DFT results

Compound  Space group  Case  Method  Result
MgZnSe2  P-4m2  Si atom occupying a Zn lattice site (Si_Zn), an ordered alloy  hybrid DFT (HSE06)  distance from the Si atom to its nearest neighbour, Se (charge 0) 2.39 Å; displacement of the Si atom from the lattice site (charge 0) 1.60 Å
Ge4Se3S  P-1  Si atom occupying a S lattice site (Si_S), an ordered alloy  hybrid DFT (HSE06)  distance from the Si atom to its nearest neighbour, Se (charge +2) 2.41 Å; displacement of the Si atom from the lattice site (charge +2) 0.91 Å; distance from the Si atom to its nearest neighbour, Ge (charge 0) 2.45 Å; displacement of the Si atom from the lattice site (charge 0) 0.60 Å; distance from the Si atom to its nearest neighbour, Ge (charge -2) 2.46 Å; displacement of the Si atom from the lattice site (charge -2) 0.15 Å